Calculated properties

Task: estimate the DFT (PBEsol) result for Na₂LiTaO₄ in Cm.
Answer: orientationally averaged electronic relative permittivity εr,∞ 3.583 and long-wavelength index of refraction (isotropic average) 1.893

Q: What does DFT-LDA give for Li₇O₂Cl₃ in I4/mmm?
A: The orientationally averaged electronic relative permittivity εr,∞ is 3.171, the long-wavelength index of refraction (isotropic average) is 1.781 and the optical birefringence (extraordinary minus ordinary) is -0.004.

Task: estimate the HLE16 result for YTl₂BiSe₂S₂ in P2/m.
Answer: orientationally averaged electronic relative permittivity εr,∞ 7.953 and long-wavelength index of refraction (isotropic average) 2.820

Task: estimate the DFT (PBEsol) result for Sr₃CaS₂O₂ in P4/mmm.
Answer: orientationally averaged electronic relative permittivity εr,∞ 4.635, long-wavelength index of refraction (isotropic average) 2.153 and optical birefringence (extraordinary minus ordinary) -0.011

Task: estimate the DFT (r2SCAN) result for Rb₂HfIBr₅ in I4mm (+2.25% shear strain between [110] and [001]).
Answer: orientationally averaged electronic relative permittivity εr,∞ 3.249 and long-wavelength index of refraction (isotropic average) 1.802

Q: What does N12 give for wolframite InTaO4 in P2/c?
A: The orientationally averaged electronic relative permittivity εr,∞ is 4.720 and the long-wavelength index of refraction (isotropic average) is 2.172.

Task: estimate the DFT (r2SCAN) result for Cs₂AgAuCd₂Se₄ in C2/m.
Answer: orientationally averaged electronic relative permittivity εr,∞ 5.030 and long-wavelength index of refraction (isotropic average) 2.243

Task: estimate the DFT (PBEsol) result for CdZnSi₂SbP₃ in P1 (remark: doubtful).
Answer: orientationally averaged electronic relative permittivity εr,∞ 12.94 and long-wavelength index of refraction (isotropic average) 3.597

Task: estimate the DFT (PBEsol) result for Ba₂SrW₂O₉ in R3̄m (+2.25% shear strain between [1-100] and [0001]).
Answer: orientationally averaged electronic relative permittivity εr,∞ 4.936 and long-wavelength index of refraction (isotropic average) 2.222

Q: What does DFT (PBEsol) give for In₃GaAlP₅ in Cm (at 2 GPa) (remark: doubtful)?
A: The orientationally averaged electronic relative permittivity εr,∞ is 10.26 and the long-wavelength index of refraction (isotropic average) is 3.202.

Task: estimate the DFT-LDA result for zinc-blende silicon carbide (+0.75% shear strain between [110] and [001]).
Answer: orientationally averaged electronic relative permittivity εr,∞ 6.966 and long-wavelength index of refraction (isotropic average) 2.639
Experiment gives unstrained SiC (3C, F-43m) an electronic permittivity of 6.52 (index squared extrapolated to zero photon energy, refractive index extrapolation). Experiment gives unstrained SiC (cubic, F-43m) a refractive index of 2.65 (at 589 nm).

Task: estimate the DFT (r2SCAN) result for RbSnInBr₄Cl₂ in C2 (-1.6% biaxial strain in the (001) plane).
Answer: orientationally averaged electronic relative permittivity εr,∞ 3.166 and long-wavelength index of refraction (isotropic average) 1.779